Task: estimate the WC result for Zn2SSe [P-4m2, #115] (remark: doubtful: it includes the strain energy of another functional's geometry).
Answer: total-energy difference E − E_Cm 3.34 meV/atom

Q: What does r2SCAN give for BaCo2F8 [I4/mmm, #139]?
A: The largest on-site spin moment is 3.150 Bohr magnetons.

Task: estimate the optB88-vdW result for W2Mo2S3Se5 [P3m1, #156].
Answer: volume 20.2 Å³/atom

Q: What does PET-OMAD-S (machine-learned potential) give for ReO3-type WO3 (-3% biaxial strain in the (110) plane)?
A: The softest optical mode frequency at q = 0 (negative if unstable) is -242.3 1/cm.

Q: What does PBEsol give for Ag3P [Pmm2]?
A: The volume is 16.3 Å³/atom.

Task: estimate the WC result for Pd2Ni2GeSi3 [Pm, #6] (+3% biaxial strain in the (001) plane, other dimensions held).
Answer: calculated bandgap 0.00 eV

Q: What does PBEsol give for wurtzite AlN [P63mc] (+1% biaxial strain in the (10-10) plane)?
A: The calculated bandgap is 3.89 eV.
Experimentally, unstrained AlN (adamantine, P63mc) has a band gap of 6.2 eV (300 K).

Q: What does LDA give for Pb3Si2C [I-4m2]?
A: The near-Fermi-level density of states (DOS, window half-width ≈ 0.2 eV) is 0.228 states/eV per atom, the Hill shear modulus is 26.62 GPa, the Young's modulus (Voigt–Reuss–Hill average) is 69.70 GPa, the second-order elastic constant C11 is 94.98 GPa, the second-order elastic constant C12 is 40.50 GPa and the second-order elastic constant C13 is 47.58 GPa.